Formula	Space group	System	Functional	ε_⊥ (normal to the (0001) plane) [%]
CdI2-type magnesium iodide	-	-2% equibiaxial strain in (0001)	PBE+D3(BJ)	1.111
tetradymite-type Sb2SeTe2	-	+0.8% equibiaxial strain in (0001)	PBE+D3(BJ)	-0.784
1T-TiSe2	P-3m1	+1% biaxial strain in the (0001) plane	PBE+D3(BJ)	-0.481
MoWRu4Co2	#187	-2% equibiaxial strain in (0001)	PBE	1.378
yttrium orthoaluminate	#155	-2% equibiaxial strain in (0001)	r2SCAN	2.107
Sn5C4Ge	#160	-1.5% equibiaxial strain in (0001)	rev-vdW-DF2	1.276
TiSi4C5	#160	+1% equibiaxial strain in (0001)	PBEsol	-0.338
Ge5S4Se6	P-3m1	+2.4% biaxial strain in the (0001) plane	rev-vdW-DF2	-2.853